| compound | symmetry | case | functional | remark | result |
|---|---|---|---|---|---|
| silicon (100) surface, 2×1 dimer reconstruction, with one hydrogen atom on each dimer atom | - | reaction Ru(dmbd)(CO)3 → Ru(dmbd)(CO)2* + CO (Ru(dmbd)(CO)3 = tricarbonyl(2,3-dimethylbutadiene)ruthenium), lateral cell area: 1.18 nm² | r2SCAN+rVV10 | not checked against measurements | reaction energy (from the separated reactants to the adsorbed products) 0.32 eV; reaction energy (from the separated reactants to the separated products) 0.52 eV; desorption energy of the gaseous product 0.20 eV |
| the gas-phase protolysis TaI5 + N2H4 → Ta(NH2NH)I4 + HI | - | - | PBE0-D3(BJ)//ωB97X-D3(BJ) | the same calculation in ωB97M-V missed its lab check on transition metals' reaction enthalpies | reaction enthalpy at 298 K -30.4 kJ/mol |
| β-Si3N4(0001) functionalized with NH2 at 6.0/nm² and NH at 6.0/nm² | - | band of the N-H stretch of hydrogen-bonded NH2 bonded to two Si (2 modes per cell) at the reacting site after the step N-MoF5* + N2H4 → N-MoF4(NHNH2)* + HF (earlier: MoF6 binds at N-H and loses F as HF; one surface proton had also moved), lateral cell size 1.5 nm² | rev-vdW-DF2 | the product may have lower forms | mean length of the stretching bonds 1.054 Å |
| monoclinic HfO2 | P21/c | interstitial Ir, net spin 1 μB at charge 0 and 0 μB at charge -1, in a metastable form at charge 0 | DD-r2SCAN | one charge is never the lowest (negative U); such values missed their lab check | emission width at 0 K (electron capture at charge 0) 0.52 eV |
| In–As bond oxidation in In(OH)2(H2O)-AsH2 (InAs cluster model) by aqueous Br2 | - | with 3 extra water molecules treated explicitly, 1 mol L⁻¹ etchant, oxidation via a multistep mechanism | LC-ωPBE-D3(BJ)/SMD//B3LYP-D4 | this method missed its lab check; no saddle was found, so a constrained structure stands in for it; in ωB97M-V/SMD it lies below a neighboring minimum, so is no barrier from that side; includes the metal's uptake of water; the metal may hold too few waters | Gibbs energy of the first transition state relative to the separated reactants (As-Br forms and Br-Br breaks, 25 °C) 9.1 kJ/mol; Gibbs energy of the second transition state relative to the separated reactants (As-Br forms and In-As breaks, 25 °C) -183.3 kJ/mol |
| the aqueous cleavage of the Si-Cl bond of Si(OSiH3)2(OH)-Cl (a cluster model of SiO2 with leftover Cl) by acid hydrolysis with H3O⁺ | - | 3 further explicit waters, etchant at 1 mol/L, associative path | PBE0-D3(BJ)/SMD//B3LYP-D4 | this method missed its lab check; probably too high, as the hydronium must stay beside the bond | Gibbs energy of the reactant complex relative to the separated reactants (25 °C) 31.8 kJ/mol; Gibbs energy of the first transition state relative to the separated reactants (Si-O forms, 25 °C) 67.7 kJ/mol; Gibbs energy of the intermediate relative to the separated reactants (adduct, 25 °C) 58.8 kJ/mol; Gibbs energy of the second transition state relative to the separated reactants (Si-Cl breaks and H transfer, 25 °C) 69.5 kJ/mol; Gibbs energy of the product complex relative to the separated reactants (25 °C) 25.7 kJ/mol |
| dissociative attachment process e + InH3(C2H4) → H⁻ + InH2(C2H4) in the gas phase | - | - | B2GP-PLYP-D3(BJ)//ωB97X-D3(BJ) | not checked against measurements | thermochemical threshold energy at 0 K 2.41 eV |
| gas-phase reaction SnH3Me → SnH2Me + H | - | - | a collision-limit estimate on CCSD(T)//PBE0-D3(BJ) | not checked against measurements | log10 of an upper bound on the high-pressure rate constant in s⁻¹ (200 °C) -18.3; log10 of an upper bound on the high-pressure rate constant in s⁻¹ (300 °C) -12.1; log10 of an upper bound on the high-pressure rate constant in s⁻¹ (400 °C) -7.7 |
| amorphous sp²-bonded BN | - | reaction B-N + HF → B-F + H-N of one molecule with one B-N bond, at one 1.46 Å bond picked for a low transition state, with the attacked B bonded to 3 N, and the leaving N to 3 B at angles of 95° and 139° to the bond | r2SCAN on r2SCAN+rVV10 geometries | not checked against measurements; the glass is a bond-switching model | energy of the molecule beside the bond before it reacts (relative to the free gas and the empty glass) -0.49 eV |
| 4H-silicon carbide | - | B-for-C substitution complexed with the C vacancy, 4H, q = -1, C site (4 × Si at 1.89 Å) | r2SCAN | - | Bader charge of Si (one atom 1.2 Å from the defect's centre) 1.80 e; Bader charge of Si (mean over 2 atoms 2.3 Å from the defect's centre) 1.96 e; Bader charge of Si (mean over 2 atoms 2.5 Å from the defect's centre) 2.55 e; Bader charge of C (one atom 2.7 Å from the defect's centre) -2.74 e; Bader charge of C (mean over 3 atoms 2.8 Å from the defect's centre) -2.75 e; Bader charge of Si (one atom 3.1 Å from the defect's centre) 1.88 e |
| rock-salt phase of MgO | - | (111)-oriented film under +1% biaxial strain, space group R-3m, pseudocubic axes with a ≤ b ≤ c, single domain, 0 K, constant strain | r2SCAN+rVV10 with PBEsol's Born charges and ε∞ | not checked against measurements; r2SCAN+rVV10 misses the rise in permittivity seen in real (Be,Mg)O films | mean static permittivity 9.91; static permittivity normal to the film 9.88; static permittivity along a 9.91; static permittivity along b 9.91; static permittivity along c 9.91 |
| reaction [Pd(OH)(H2O)3]⁺(aq) ⇌ [Pd(OH)2(H2O)2](aq) + H⁺(aq) | - | - | ωB97M-V/SMD//B3LYP-D4 with 12 explicit outer waters | this method missed its lab check; the method's mean absolute error on like measurements is 1.6 log units | pKa at 25 °C 4.9; standard Gibbs energy of reaction at 25 °C 28.0 kJ/mol |
| WC | P-6m2 | Ag migration by the vacancy mechanism, on W's site, paired with a vacancy of W, rich limits set by the pure elements or spontaneous vacancies, ignoring other compounds | optB86b-vdW on r2SCAN geometries | the same calculation in r2SCAN missed its lab check; diffusion in real samples may be far faster | activation energy of diffusion with equilibrium vacancies (W-rich) 9.40 eV; activation energy of diffusion with equilibrium vacancies (C-rich) 8.91 eV |
| gas-phase reaction ZrCl3(OMe) → ZrHCl3 + HCHO | - | - | ωB97M-V//PBE0-D3(BJ) | not checked against measurements; the saddle lies below the separated products | activation enthalpy at 298 K (one step) 247.8 kJ/mol; Gibbs energy of activation at 298 K and 1 bar (one step) 246 kJ/mol; Gibbs energy of activation at 500 K and 1 bar (one step) 244 kJ/mol; Gibbs energy of activation at 700 K and 1 bar (one step) 241 kJ/mol |
| hydroxyl-terminated α-Al2O3(0001) (15.3 μ-OH/nm²) | - | gain peak (mostly the rock of CH3 bonded to C) in the infrared difference spectrum (after less before, reacting groups only, field normal to the surface, 20 cm-1 line width) of the step O-H* + Hf(MeCp)2Me(OMe) → O-Hf(MeCp)2(OMe)* + CH4, lateral cell size 1.4 nm² | r2SCAN+rVV10 | not checked against measurements; the product may have lower forms | infrared intensity gained (per cell, as that of one line of the same height) 15 km/mol |
| amorphous In-Zn oxide (In:Zn = 1:3) | - | H atom (neighbours In at 1.83 Å (which has 4 O), Zn at 1.86 Å (3 O); nearest O at 2.56 and 2.76 Å) at an O vacancy holding two H (charge +1; as two H on metals; the missing O was bonded to 1 In and 3 Zn; nearest metals In at 1.9 Å, Zn at 2.1 Å, Zn at 2.2 Å, Zn at 2.4 Å and In at 3.3 Å) | r2SCAN | a learned potential made the glass; the structure isn't a minimum in HSE06; this form is never the stable one in HSE06 | isotropic ¹H hyperfine coupling 9.2 MHz; principal ¹H hyperfine value (smallest in size) 7.4 MHz; principal ¹H hyperfine value (middle in size) 7.7 MHz; principal ¹H hyperfine value (largest in size) 12.3 MHz |